Within r2SCAN, Co7PdN2 (P4/mmm, no. 123) is found to have a largest atomic magnetic moment of 2.09 μB, a μ_0M_s of 1.37 T, a magnitude of the spin polarization at the Fermi level of 69 % and a magnetic energy difference ΔE = E_other − E_FM (lowest-energy other order) of 90 meV per magnetic atom.